Simulation summary

According to RPBE//r²SCAN+rVV10, the removal of one surface atom as Ir(g) on Ir(111), with a quarter layer of O in fcc hollows (2×2) (lateral cell area of 1.02 nm²) (remark: not checked against measurements; an upper bound) has a removal energy at the easiest site found, with any ligands taken from the surface of 7.22 eV. At the harmonic transition-state theory on rev-vdW-DF2 level, CH3NC(CH3)(O)NCH3* → Me-amd* + O* on the Ni(111) surface (Me-amd: N,N'-dimethylacetamidinate) (remark: this method missed its lab check on barriers) shows a log₁₀ of the forward rate constant k_f (s⁻¹) at 200 °C of 9.6, a log₁₀ of the forward rate constant k_f (s⁻¹) at 300 °C of 10.3, a log₁₀ of the forward rate constant k_f (s⁻¹) at 400 °C of 10.7 and a log10 of the reverse rate coefficient in s⁻¹ per surface site at 300 °C, for unit coverages of the reacting species of -2.2. According to PBE0-D3(BJ), gaseous AlMe2(GeH3) has a μ of 1.58 D, a HOMO level of -7.12 eV, a computed HOMO–LUMO gap of 5.81 eV, a zero-point energy (ZPE) of 245.1 kJ/mol, a S° at T = 298 K of 411 J/(mol K) and a harmonic vibrational frequency of the most intense IR band of 2107 1/cm. According to DFT (r2SCAN), an In atom (bonded to 4 O; to 5 O without the defect; 2.67 Å from the defect) at an O vacancy (charge +2; the missing O was bonded to 2 In and 2 Ga; nearest metals Ga at 2.2 Å, In at 2.3 Å, Ga at 2.3 Å, In at 2.7 Å and Zn at 3.0 Å) in amorphous form of InGaZnO4 (remark: such values missed their lab check, which had only other elements; a learned potential made the glass; includes a lasting rearrangement of the glass) has a ¹¹⁵In C_Q of 184 MHz and an EFG asymmetry parameter η of 0.88. According to DFT (r2SCAN), F replacing O (FO) in ferroelectric orthorhombic HfO2 (O sublattice position coordinated by 3 Hf atoms, mean separation 2.10 Å, total spin magnetization 1 μB (charge state 0), 0 μB (charge state -1), metastable state of the 0 defect) (remark: one charge is never the lowest (negative U); this method missed its lab check) has a (0/-1) CTL above the VBM of 4.58 eV and a (0/-1) CTL below the CBM of 0.35 eV. At the DFT-PBEsol level, vanadium replacing Ti in rock-salt TiN (remark: not checked against measurements) shows a change in defect formation energy at -1.5% volumetric strain under hydrostatic deformation of -48 meV, a change in defect formation energy at +1.5% volumetric strain under hydrostatic deformation of 47 meV, a formation energy relative to the unstrained crystal at -2% biaxial strain in the (001) plane of -114 meV, a formation energy relative to the unstrained crystal at +2% biaxial strain in the (001) plane of 88 meV, a ΔE^f (σ ∥ [100], ε = -1%) of -23 meV and a ΔE^f (σ ∥ [100], ε = +1%) of 20 meV. According to rev-vdW-DF2, the elementary step CHOH* → HCO* + H* over the silicon-terminated (021) facet of C49-phase TiSi2 (axis convention a < c < b) (remark: this method missed its lab check) has an activation energy from the adsorbed reactant of 0.38 eV. According to optB88-vdW//rev-vdW-DF2, the reaction SiH3Cl* → SiH3* + Cl* on Si-terminated ZrSi2(021) (axes c < a < b) (remark: not checked against measurements) has a surface reaction energy ΔE, each adsorbate in its own cell of -1.49 eV. At the r²SCAN+rVV10 level, Y-doped wurtzite Al0.75Sc0.25N with Y on 8.33% of cation sites ((0001) layer biaxially strained by +2%, one quasi-random Al32Sc12Y4N48 structure, one polar domain) (remark: not checked against measurements) shows an e33 of 2.92 C/m2, an e31 of -0.69 C/m2, an e15 of -0.17 C/m2 and an e31,f of -2.63 C/m2. According to r²SCAN+rVV10, Bi single atom on suspended monolayer h-BN containing a four-atom vacancy cluster (N + 3 nearest neighbours) (at the highest point of the minimum-energy path through the sheet) has a distance from the sheet's mid-plane of 0.02 angstrom, a q_Bader(Bi) of 1.70 e, a Hirshfeld-partitioned spin magnetization on Bi of 0.03 μ_B, a net magnetic moment (spin) of 1 μ_B, a r_min(Bi–N) of 2.09 angstrom and a deformation energy of the sheet of 0.94 eV. According to DFT (r2SCAN), the (001)_fcc/(10-10)_hcp interphase boundary between Cu and Ru (layers listed bottom to top, 11:6 commensurate supercell, up to 1.8% strain, close-packed directions misaligned by 18° between successive crystals) (remark: an idealized interface) has an interplanar spacing across the interface between the lower Cu and upper Ru crystals of 2.27 angstrom and a minimum Cu-Ru distance between the bottom Cu layer and the top Ru layer of 2.48 angstrom. At the RPBE level, a 5-atom Ni cluster on bare β-Mo2N(001) (lowest-energy structure found, unreacted with the surface) (remark: the same calculation in r2SCAN+rVV10 missed its lab check; rests on an intact structure that is metastable against reacting with the surface; the flat form isn't level) shows a splitting energy into 3-atom + 2-atom adsorbed clusters of 0.59 eV. According to DFT (r2SCAN), a Zn atom (bonded to 3 O and 1 H; to 4 O without the defect; 1.77 Å from the defect) at an O vacancy holding one H (charge +1; as H on metal; the missing O was bonded to 1 In, 1 Ga and 2 Zn; nearest metals Ga at 1.9 Å, Zn at 2.0 Å, In at 2.5 Å, Zn at 2.6 Å and Zn at 3.3 Å) in amorphous InGaZnO_x (In/Ga/Zn molar ratio 1/1/4) (remark: such values missed their lab check; a learned potential made the glass) has a ⁶⁷Zn quadrupole coupling C_Q (eQV_zz/h) of 19.3 MHz and an EFG asymmetry parameter η of 0.21. At the DD-PBE0 on HSE06 geometries level, B replacing Si adjacent to an interstitial O atom (B_Si–O_i) in 4H-SiC (4H polytype, charge 0, spin 1/2, on the hexagonal site of Si, about C1 symmetry, nucleus: C with 1 O at 1.44 Å and 3 Si at 1.86 to 1.88 Å, 3.62 Å from the atom with the most spin) shows an isotropic HFCC for ¹³C of 12.0 MHz, an axial component b of the carbon-13 hyperfine tensor (A∥ = a + 2b) of 3.53 MHz and a N↑ − N↓ in the atom's Voronoi cell of 0.023 electrons. At the ωB97X-D3(BJ) level, the gas-phase oxidative addition Ir(hfac)(CO) + NH3 → IrH(hfac)(NH2)(CO) (hfac: hexafluoroacetylacetonate) shows a net charge on the Ir atom in reactant 1 by Hirshfeld partitioning of 0.16 e, a d(N–H) of the reacting bond in the second reactant of 1.01 angstrom, a MBO(N–H) for the reacting bond in the second reactant of 1.00 and a N Hirshfeld charge (reactant 2) of -0.33 e. At the PBEsol on r²SCAN+rVV10 geometries level, perovskite LaAlO3 (stress-free, space group Imma, pseudocubic axes a ≤ b ≤ c) (remark: not checked against measurements; its symmetry isn't settled) shows an average lanthanum Born charge along a of 4.37 e, a mean Born charge of lanthanum in the b direction of 4.48 e, a mean cc component of the Born effective charge tensor of La of 4.48 e, an average aluminum Born charge along a of 2.92 e, a mean Born charge of aluminum in the b direction of 2.91 e and a mean cc component of the Born effective charge tensor of Al of 2.91 e. At the RPBE on rescaled r²SCAN geometries level, O bound to the Co vacancy in CoAl (Pm-3m) (O with 1 Co and 4 Al neighbors, including Co vacancy formation, chemical potentials from gaseous O2 for O and the pure element for Co) (remark: not checked against measurements; run without spin, though r2SCAN would give the crystal moments) shows a dissolution energy neglecting zero-point vibrations of -0.54 eV and a zero-point-corrected dissolution energy (zero-point term from r²SCAN) of -0.51 eV. At the r²SCAN on r²SCAN+rVV10 geometries level, a free-standing (001) film of 10 cation layers cut from rutile (P42/mnm) TiO2 (2×2 cell, with 4 NH3 taken up on each face per 84 Å² cell) (remark: not checked against measurements) shows a γ_surf (mean of both faces, relative to the crystal and free NH3 at 0 K) of 0.61 J/m2 and a ΔE per adsorbed NH3 with respect to the clean film (negative when adsorption is favored) of -1.084 eV. At the HSE06 on r²SCAN geometries level, an In atom (bonded to 6 O; 3.60 Å from the defect) at interstitial H (charge +1; as a hydroxyl; nearest metals In at 2.6 Å, In at 2.6 Å, In at 2.8 Å, In at 2.8 Å and In at 3.5 Å) in amorphous form of In2O3 (remark: such values missed their lab check, which had only other elements; a learned potential made the glass; the sign means little, as η is near 1) shows a ¹¹⁵In C_Q of -162 MHz. According to r²SCAN+rVV10 on rescaled r²SCAN geometries, migration of the H interstitial in TiAl (P4/mmm) (remark: not checked against measurements; run without spin, though r2SCAN would give the crystal moments) has a migration energy E_m within the (001) plane excluding ZPE of 0.54 eV and a diffusion barrier in the (001) plane with r2SCAN zero-point correction of 0.57 eV. At the rev-vdW-DF2 level, the reaction AlH(CH3)2* → Al(CH3)2* + H* on Al/Ni-terminated NiAl(110) precovered with 8.5 CO per nm² (0.94 nm² cell) shows a r(Al···H) of the scissile bond in the transition structure of 2.35 angstrom, an imaginary frequency of the transition state (magnitude, rigid slab) of 44 1/cm, a q_Bader(ads) at the TS of 0.34 e and a ZPE difference between transition state and initial state of -0.03 eV. According to HISS, N_O near the a-SiO2/a-InGaZnO4 interface (model 2) (1.5 angstroms inside the InGaZnO4 (amorphous) from interface 1) (remark: one site in one model; an unsure charge correction; the same calculation in HSE06 missed its lab check) has a Fermi level above the amorphous InGaZnO4 VBM at which charge states +3 and +1 have equal formation energy of 1.54 eV. At the PBE0-D3(BJ)//ωB97X-D3(BJ) level, the gas-phase ligand-exchange reaction ZrCl4 + Si2H6 → ZrHCl3 + SiH3SiH2Cl (remark: not checked against measurements) shows a ΔH_rxn at 298 K of 115.5 kJ/mol. According to scalar-relativistic LDA, an isolated pair of neutral N and Tl atoms (lowest electronic state found, relative to the separate atoms) (remark: not checked against measurements) has an interatomic potential at 0.2 Å of 8907.7 eV, an interatomic potential at 0.25 Å of 5532.2 eV, an interatomic potential at 0.3 Å of 3601.2 eV, an interatomic potential at 0.35 Å of 2425.0 eV, an interatomic potential at 0.4 Å of 1695.2 eV and an interatomic potential at 0.45 Å of 1221.5 eV. According to r²SCAN+rVV10, polar orthorhombic ZrO2 (space group Pca2_1) with 6.25% of the cations replaced by Gd and 6.25% by Nb (unstressed, one Zr28Gd2Nb2O64 special quasi-random structure, single-domain, long axis labelled 1, positive 3 along the polarization relative to the fluorite parent phase) (remark: not checked against measurements) has an elastic stiffness constant C44 of 84 GPa, an elastic stiffness constant C55 of 84 GPa and an elastic stiffness constant C66 of 120 GPa. According to r²SCAN-D4/SMD//B3LYP-D4, the aqueous cleavage of the Si-N bond of Si(NH2)3-NHSi(NH2)3 (a cluster model of silicon nitride) by HF with H3O⁺ (3 further explicit waters, etchant at 1 mol/L, its parts already together, associative path) (remark: this method missed its lab check; in ωB97M-V/SMD it lies below a neighboring minimum, so is no barrier from that side) has a Gibbs energy of the sixth transition state relative to the separated reactants (H transfer, 25 °C) of -141.7 kJ/mol. At the PBE0-D3(BJ)/SMD//B3LYP-D4 level, hydrolysis of the W–O bond in the WO3 cluster model WO2(OH)-OWO2OH by H2O in aqueous solution (extra explicit H2O: 3, medium: pure water, reaction: hydrolysis) (remark: this method missed its lab check; the metal has fewer neighbors than in many solids, so may react far more easily than its film; the metal may hold too few waters; ωB97M-V's barriers on metals are below measured ones; forms with a further bridge, which can be much lower, were left out) shows a Gibbs free energy barrier at 25 °C (largest rise from the reactants or any preceding minimum) of 34.5 kJ/mol and a log10 of the per-bond transition state theory rate in s⁻¹ at 25 °C in pure H2O of 6.8. According to DFT (r2SCAN), a Ga atom (bonded to 4 O; 3.43 Å from the defect) (the lower in coupling of 2 such) at an O vacancy holding one H (charge -1; as H on metal; the missing O was bonded to 4 Ga; nearest metals Ga at 1.2 Å, Ga at 1.5 Å, Ga at 3.2 Å, Ga at 3.4 Å and Ga at 3.4 Å) in amorphous form of Ga2O3 (remark: such values missed their lab check; a learned potential made the glass; metals trap two of the electrons, and in HSE06 such forms are almost never as stable as charge +1) has a ⁷¹Ga NMR quadrupolar coupling parameter C_Q of -25.6 MHz and an EFG asymmetry parameter η of 0.51. At the DD-RSH-CAM level, interstitial W in HfZrO4 (P-1) (an ordered alloy) (remark: a lower state may be missing; a further charge may be stable; this method missed its lab check) shows a highest stable charge q of 6 e and a lowest charge state that is stable of 0.00 e. According to rev-vdW-DF2, surface-bound CH2CN on silicon-terminated NiSi2(111) has a q_Bader(ads) of -0.77 e, a work function change upon adsorption at one adsorbate per 1.15 nm² of -0.45 eV and a highest unscaled harmonic adsorbate frequency ω_max of 3033 1/cm. According to hybrid DFT (HSE06), Sb on B's site in cubic BAs (F-43m) has a Sb–As nearest-neighbour bond length for charge +2 of 2.41 angstrom, a Sb displacement from the ideal lattice site, charge state +2 of 0.06 angstrom, a Sb–As nearest-neighbour bond length for charge +1 of 2.45 angstrom, a Sb displacement from the ideal lattice site, charge state +1 of 0.00 angstrom, a Sb–As nearest-neighbour bond length for charge 0 of 2.46 angstrom and a Sb displacement from the ideal lattice site, charge state 0 of 0.38 angstrom. At the r²SCAN + Landauer transport level, Co at the Σ7 (321)[-111] symmetric tilt grain boundary in bcc W (substituting for W, 1.06 solute atoms per nm²) (remark: this method missed its lab check on pure metals' clean boundaries; what a magnetic solute adds depends strongly on the functional; the functionals differ on the solute's moment; may not be converged) shows an additional specific resistance due to the solute of 0.060 fΩ m², an area-normalized resistance of 1.24 fΩ m², an electron reflection coefficient R (mean) of 50.7 % and a Landauer G/A of 0.4099 ×10¹⁵ S/m².